Calculated properties

DFT (PBEsol) gives CdMgHgZnS4 (C2, no. 5) a hole effective mass m_h* harmonically averaged over directions of 0.338 m_0 and a ΔH_mix relative to CdHg2ZnS4 (C2) and CdMg2ZnS4 (C2) of 2.390 meV atom⁻¹. DFT (PBEsol) predicts that the neutral lead vacancy (VPb) (site 2 of 4) in Pb4SnSe4Te (Cm, no. 8) (30-atom cell, chemical potentials of the pure elements) has a ΔE_f of 1.83 eV. rev-vdW-DF2 predicts that a copper-on-palladium substitution (CuPd) in intermetallic Mg5PdZn2 (Fmmm, no. 69) (sublattice concentration 1/4) (remark: doubtful: it includes the strain energy of another functional's geometry) has a substitutional energy of 1.38 eV. r2SCAN+SOC predicts that the (110) surface of intermetallic YbPdBi (F-43m, no. 216) (11.7-Å-thick slab) (remark: doubtful) has a workfunction of 3.90 eV.